crystal, symmetry, system, theory, remark, result
Ba3Fe2InO9, P-3m1, -, HSE06, -, highest spin moment of any atom 3.497 μ_B
LiFePb2O6, -, "thin (010)-oriented layer, around 8 Å in thickness, indices relative to the ordered structure's axes, outermost Pb exchanged for Sn", LDA, -, highest spin moment of any atom 3.837 μ_B
rhombohedral KIrF6 (potassium hexafluoroiridate(V)), R-3m, "(11-20) surface, film thickness 11.4 Å", LDA, -, highest spin moment of any atom 1.173 μ_B
trigonal SrMnTeO6(11-20) surface, P312, film thickness 7.6 Å, PBEsol, -, highest spin moment of any atom 2.478 μ_B
monoclinic Ga2V2O7(010) surface, C2/m, film thickness 8.5 Å, r2SCAN, -, highest spin moment of any atom 0.832 μ_B
triclinic Mg2ZnCoF8, P-1, -, r2SCAN, -, highest spin moment of any atom 2.767 μ_B
SiS2 (silicon disulfide), -, "Ga_Si in a sheet, x_Ga = 6.25%", r2SCAN+rVV10, -, highest spin moment of any atom 0.065 μ_B
Gadox (gadolinium oxysulfide), -, "(10-11) surface, film thickness 11.8 Å", r2SCAN, -, highest spin moment of any atom 6.923 μ_B
monoclinic CrAlSe3, P21/m, "2D form, layer count 2", LDA, -, highest spin moment of any atom 2.776 μ_B; hole effective mass (harmonic mean over directions) 1.456 m0
CsAgBr2Cl, I4/mmm, "Se substituting for Cl, 1 in 6", r2SCAN, doubtful, highest spin moment of any atom 0.362 μ_B
tetragonal Co2AuCuN, P4/mmm, -, HSE06, -, highest spin moment of any atom 1.829 μ_B
monoclinic CdMn2Br6, C2/m, "2D form, layer count 2", rev-vdW-DF2, -, highest spin moment of any atom 4.405 μ_B